Simulation summary

Calculations on an added oxygen atom in amorphous NbN (single cell, most stable site, neighbours Nb 2.09, 2.17, 2.19, 2.26, 2.35 Å, no ZPE) with r2SCAN meta-GGA (remark: not checked against measurements; a cell of the glass isn't fully settled; a learned potential made the glass) yield an E$_{sol}$ (most stable site, per atom, vs. triplet O$_{2}$ gas) of -4.32 eV.
With RPBE on rescaled r2SCAN geometries, we obtain for an added oxygen atom in amorphous Ru$_{80}$P$_{20}$ (mean over sampled cells, zero-point vibrations neglected) (remark: not checked against measurements; a most stable site has a host atom moved to another place, and a lower one may have been missed; a learned potential made the glass) an E$_{sol}$ (most stable site, per atom, vs. triplet O$_{2}$ gas) of -0.20 eV.
Calculations on an extra N atom in amorphous W36Si14N50 (in one cell, at the most stable site, with nearby atoms Si 1.69, W 1.87, W 2.17 Å away, without zero-point energy) with r2SCAN meta-GGA (remark: not checked against measurements; a learned potential made the glass) yield an absorption energy per atom at the most stable site relative to N$_{2}$ gas of -1.46 eV.
Calculations on an added nitrogen atom in amorphous Ir$_{45}$Ta$_{55}$ (mean over sampled cells, zero-point vibrations neglected) with PBEsol on rescaled r2SCAN geometries (remark: not checked against measurements; a learned potential made the glass) yield an absorption energy per atom at the most stable site relative to N$_{2}$ gas of -2.80 eV.